Computed values

monoclinic VO [#12] was studied in r2SCAN+U, where its maximum on-site magnetic moment equals 2.15 Bohr magnetons, its net magnetization equals 0.00 T and its energy of the lowest non-ferromagnetic order relative to the ferromagnetic state equals -450 meV per magnetic atom.

orthorhombic Li2Ca6Sc4O11 [#47] was studied in DFT-r2SCAN (remark: the magnetic order is undecided), where its maximum on-site magnetic moment equals 0.33 Bohr magnetons, its net magnetization equals 0.07 T, its abs(P(E_F)) equals 70 % and its energy of the lowest non-ferromagnetic order relative to the ferromagnetic state equals 0.0 meV per magnetic atom.

In the lab, MnTe2 (pyrite, Pa-3) shows an ordered moment of 5 μB (for Mn). trigonal MnTe2 [#164] was studied in DFT-r2SCAN, where its maximum on-site magnetic moment equals 3.69 Bohr magnetons, its net magnetization equals 0.44 T, its abs(P(E_F)) equals 69 % and its energy of the lowest non-ferromagnetic order relative to the ferromagnetic state equals 56 meV per magnetic atom.

Within DFT-HSE06, monoclinic ZnMn2TaON3 [#8] is found to have a maximum on-site magnetic moment of 3.93 Bohr magnetons, a net magnetization of 0.00 T and an energy of the lowest non-ferromagnetic order relative to the ferromagnetic state of -180 meV per magnetic atom.

rhombohedral Be2Mn3O8 [#166] was studied in r2SCAN+U, where its maximum on-site magnetic moment equals 2.57 Bohr magnetons, its net magnetization equals 0.00 T and its energy of the lowest non-ferromagnetic order relative to the ferromagnetic state equals -6 meV per magnetic atom.

tetragonal MgRu [#123] was studied in DFT-r2SCAN (remark: the magnetic order is undecided), where its maximum on-site magnetic moment equals 1.37 Bohr magnetons, its net magnetization equals 0.00 T, its abs(P(E_F)) equals 0.00 % and its energy of the lowest non-ferromagnetic order relative to the ferromagnetic state equals -2.9 meV per magnetic atom.

Sc3MnC4 [Immm] was studied in DFT-r2SCAN, where its maximum on-site magnetic moment equals 2.56 Bohr magnetons, its net magnetization equals 0.00 T, its abs(P(E_F)) equals 0.00 % and its energy of the lowest non-ferromagnetic order relative to the ferromagnetic state equals -43.1 meV per magnetic atom.

Nb6InSn [Pm-3] was studied in DFT-r2SCAN (remark: the magnetic order is undecided), where its maximum on-site magnetic moment equals 0.10 Bohr magnetons, its net magnetization equals 0.09 T, its abs(P(E_F)) equals 6 % and its energy of the lowest non-ferromagnetic order relative to the ferromagnetic state equals 1 meV per magnetic atom.